Computed values

| Compound | Space group | System | Method | Remark | Result |
|---|---|---|---|---|---|
| hafnium oxide | - | recoiling O atom, monoclinic baddeleyite structure, axes a < b < c, β = 99°, bonded to 3 Hf, 192-atom cell at 0 K, kicked along [-0.48 0.21 1], 46° from pointing at a bonded neighbour, on a line that passes 1.1 Å from the O atom 2.5 Å ahead, one trajectory after a recoil of 88.7 eV | r²SCAN molecular dynamics | - | residual Hf vacancy count 0.00; residual O vacancy count 1; residual misplaced atom count (interstitial, shifted or anti-site) 2; number of atoms that replaced another atom of the same element 2; final PKA distance d_final from its starting site 4.3 Å |
| HCO adsorbed on Ir(211) with a precoverage of 9.1 CO nm⁻² | - | 1.09 nm² cell | rev-vdW-DF2 | - | shortest C–Ir bond length between adsorbate and surface 1.97 Å; shortest O–Ir bond length between adsorbate and surface 2.18 Å; adsorbate C–H bond length 1.11 Å; adsorbate C–O bond length 1.26 Å |
| silicon-I | - | defect pair of a vacancy and a Bi substitutional, charge -1, spin 1, about C3v symmetry, nucleus: Si with 4 Si at 2.36 to 2.37 Å, 2.36 Å from the atom with the most spin, mean of 6 alike | HSE06 | the isotropic part lacks core polarization | isotropic hyperfine interaction with the ²⁹Si nucleus -5.27 MHz; ²⁹Si dipolar hyperfine coupling T (A∥ = a_iso + 2T) -1.97 MHz |
| near-interface V_As plus N for Al2O3 on Ga-terminated GaAs(001) | - | 1.7 Å into the GaAs from interface 1, the upper cation-terminated (001) face of GaAs against Al2O3 | HISS | one site in one model; the defect moves or rebonds away from this site; includes a wider rearrangement of the stack; a lower state of another sort isn't counted; not checked against measurements | passivation reaction energy relative to N2 molecules, with the Fermi level at GaAs midgap (negative if exothermic) -0.74 eV; passivation energy using NH3, liberating 3/2 H2, negative when exothermic, with EF at gap centre of GaAs 0.49 eV |
| amorphous HfO2/amorphous InGaZn4O7 heterostructure | - | O atom (bonded to 1 Ga at 1.83 Å and 2 Hf at 2.16 to 2.25 Å; 3.1 Å from the defect's centre; 0.8 Å into the amorphous HfO2 from the interface) at In on Hf's site (charge -1; 0.6 Å into the amorphous HfO2 from the interface) in a stack | HSE06 | one small model of the interface | ground-state intrinsic atomic orbital (IAO) charge on the oxygen atom -0.82 e |
| hydroxylated α-Al2O3(0001), with 15.3 bridging OH per nm² | - | reaction O-Zr(NEtMe)3* + H2O → O-Zr(NEtMe)2(OH)* + HNEtMe (co-reactant's ligand exchange; following O-H* + Zr(NEtMe)4 → O-Zr(NEtMe)3* + HNEtMe; the grafted Zr is bonded to one O and two OH of the surface), 1.37 nm² cell | RPBE//r²SCAN+rVV10 | not checked against measurements | E_ads before reaction (negative = bound) -0.13 eV; energy of the separated products relative to the separated reactants -1.35 eV; overall reaction energy at the most favourable site found (isolated reactants → isolated products) -1.42 eV; energy of reaction with all products still adsorbed, relative to the isolated reactants -0.19 eV; volatile by-product desorption energy -1.16 eV |
| α-cristobalite SiO2(101) with a single-silanol density of 4.9 nm⁻² | - | band of the bend of CH bonded to two C and O (2 modes per cell) at the reacting site after the step O-HfCl3* + iPrOH → O-HfCl2(OiPr)* + HCl (earlier: HfCl4 binds at O-H and loses Cl as HCl), 1.6 nm² cell | rev-vdW-DF2 | not checked against measurements; the product may have lower forms | IR intensity per cell with the field normal to the surface 0.9 km/mol |
| reaction HfCp2(NH)Cl2* → HfCp2Cl2* + NH* on Hf/N-terminated HfN(100) | - | - | rev-vdW-DF2 | this method puts whole depositions too far uphill | surface reaction energy ΔE, each adsorbate in its own cell 1.37 eV |
| amorphous Ga2O3 | - | O atom (of those within 4 Å) whose 1s level changes most at interstitial H (charge -1) | r²SCAN ΔSCF | not checked against measurements; a learned potential made the glass; without the cell's charged background, about 0.2 eV higher per unit of positive charge; some sites aren't minima in HSE06; some sites include a lasting rearrangement of the glass; most sites probably have a lower form | mean O 1s core-level binding-energy shift over 33 sites (relative to the O mean in the defect-free film) -0.42 eV; minimum ΔEB(O 1s) over 33 sites, referenced to the mean for O in the defect-free film -1.41 eV; O 1s core-level binding energy shift relative to the O average in the defect-free film (maximum over 33 sites) 0.58 eV |
| wurtzite aluminum nitride | P6_3mc | Pt atom occupying an Al lattice site, net spin 2 μB at charge +1 and 3 μB at charge 0 | HSE06 | such energies were too low in their lab check | vertical photoluminescence energy for electron capture at charge +1 3.08 eV; vertical photoionization energy for electron emission from charge state 0 4.70 eV; vertical PL energy, valence band hole captured by the defect at q = 0 0.89 eV; vertical photoionization energy for hole emission from charge state +1 2.51 eV |
| clean (001) surface of anatase TiO2 | - | etch step *TiCl3 + HCl(g) → *TiCl3-Cl + H (on 1 Cl) (HCl splitting its H-Cl bond; once the site has reacted with 3 HCl), 1.28 nm² cell | r²SCAN+rVV10 | not checked against measurements; other bonds change too; the product isn't quite the equation's; the surface is metastable, as it has a lower form | ΔE_rxn (separated reactants → product) -0.68 eV |
| initially bare ZrN(100), after adsorbing 4.8 S per nm² | - | reaction 1/2 S2(g) → S(surface), 0.84 nm² cell | r²SCAN+rVV10 | not checked against measurements; a rebuilt layer, which a real surface needn't reach | average reaction energy from zero to this coverage -2.49 eV; average reaction energy from 2.4 per nm² to this coverage -2.44 eV |